First-principles data

Q: What does GGA-PBEsol give for Mg₆CdZnO₈ in P4/mmm, no. 123 (uniaxial [001] strain of +2%) (remark: doubtful)?
A: The harmonic mean of the directional hole effective masses is 0.623 m0.